First-principles data

crystal & space group & system & measured & theory & remark & result \\
\hline
trigonal RbAgPbF6 & P312 & at the lattice parameters of CsAgPbF6 & - & r2SCAN meta-GGA & - & calculated smallest direct gap 1.675 eV \\
tetragonal Mg2PbSiSb4 & I-4 & -0.8% (001) biaxial strain & - & PET-MAD-S 1.6+D3(BJ) (machine-learned potential) & without LO-TO splitting & highest zone-center phonon 330 cm⁻¹ \\
tetragonal ordered ZnS0.25Se0.25Te0.5 & I-42m & - & - & PET-MAD-S 1.6 (machine-learned potential) & - & lowest optical phonon at the zone centre (negative if imaginary) 71.38 cm⁻¹; mean lattice thermal conductivity at 300 K 12.66 W/(m K); lattice thermal conductivity across the c axis at 300 K 13.20 W/(m K); lattice thermal conductivity along the c axis at 300 K 11.57 W/(m K); mean lattice thermal conductivity at 300 K with a single isotope of each element 13.23 W/(m K) \\
hexagonal Pd3Ni3GeSi2 & P-6 & - & - & SevenNet-0 (machine-learned potential) & - & formation energy -0.60 eV per atom \\
hexagonal GST-147 & - & uniaxial strain ε = +0.8% along [1-100] & GeSb4Te7 (amorphous): optical gap = 0.5 eV (film, optical transmission) & HISS & - & calculated band gap 0.59 eV \\
trigonal ordered In0.5Ga0.5S0.25Te0.75 & P3m1 & - & - & HSE06+D3(BJ) & - & volume 29.0 Å³ per atom \\
hexagonal Sn5C & P-6m2 & - & - & PET-OMAD-S (machine-learned potential) & - & lowest optical phonon at the zone centre (negative if imaginary) 14.28 cm⁻¹ \\
BaAgSn & Imm2 & - & - & PET-OMat-S (machine-learned potential) & - & lowest optical phonon at the zone centre (negative if imaginary) 47.22 cm⁻¹ \\
Mg3AlN3 & P4/mmm & - & - & HISS & - & calculated band gap 0.00 eV \\
rhombohedral Ga2PbBr6 & R3 & -1.5% (0001) biaxial strain & - & SevenNet-0+D3(BJ) (machine-learned potential) & - & lowest optical phonon at the zone centre (negative if imaginary) 22.54 cm⁻¹ \\
rhombohedral In3Ga4P6As & R3m & -3% (0001) biaxial strain & - & r2SCAN meta-GGA & - & energy relative to the unstrained cell 22.46 meV/atom; mean in-plane stress, positive in tension -5.469 GPa \\
tetragonal GaAl2N3 & I-4m2 & uniaxial strain ε = +2.4% along [100] & - & r2SCAN meta-GGA & - & energy relative to the unstrained cell 5.878 meV/atom; uniaxial stress, positive in tension 7.333 GPa \\